DFT-r2SCAN run on low-density amorphous InGaZnO4 (5.24 g/cm³), Ga atom (neighbours O at 1.84, 1.86 and 1.96 Å; nearest metal Zn at 2.74 Å; 1.85 Å from the defect) with the most spin in its sphere at an O vacancy holding one H (charge 0; as H on metal; the missing O was bonded to 2 Ga and 1 Zn; nearest metals Zn at 1.6 Å, Ga at 1.9 Å, Ga at 2.7 Å, Zn at 2.8 Å and Zn at 3.6 Å) (remark: a learned potential made the glass; this form is never the stable one in HSE06) finished: s contribution to the local spin moment in the PAW sphere = 0.135 electrons, spin-up minus spin-down p occupancy of the atom's PAW sphere = 0.126 electrons, on-site d spin population (PAW sphere) = 0.004 electrons